FeSi-type RuGe by MACE-MPA-0+D3(BJ) (machine-learned potential) (remark: without LO-TO splitting) => top optical phonon 291 cm⁻¹
PbSi₄C₇ (P6̄, No. 174), uniaxial ε_[11̄00] = +1.5%, ε_⊥ = 0 by PBE+D3(BJ) => mean distance to the nearest neighbour 1.709 Å, shortest distance from C to its first shell of neighbours 1.444 Å, longest distance from C to its first shell of neighbours 1.815 Å
Si₆GeSn₅ (P3m1, No. 156), (0001)-plane biaxial strain: -3% by PBE => energy relative to the unstrained cell 22.87 meV/atom, mean in-plane stress, positive in tension -4.712 GPa
Mo₂S₃Se, two-dimensional structure by MS2 (remark: doubtful) => electron affinity 5.39 eV
CaMoS₂Cl (I4̄m2, No. 119) by LDA => lattice constant a 3.822 Å, lattice constant c 15.58 Å, density 3.438 g/cm³, mean distance to the nearest neighbour 2.435 Å, shortest distance from S to its first shell of neighbours 2.261 Å, longest distance from S to its first shell of neighbours 2.261 Å
Zr4O7Te (Pmm2) by PET-OMAD-S (machine-learned potential) => volume 14.1 Å³ per atom
PtPdSe₂S₂, two-dimensional structure, +1.5% uniaxial strain along the shortest lattice vector by PW91 (remark: doubtful) => electron affinity 4.59 eV
GeBi₂Ga₂Te₇ (P3m1, No. 156), under 1.5 GPa by LDA (remark: doubtful: the average over energy may be far from the value at the Fermi level itself, and can even change the other way) => density of states within about 0.4 eV of the Fermi level 0.351 states/eV per atom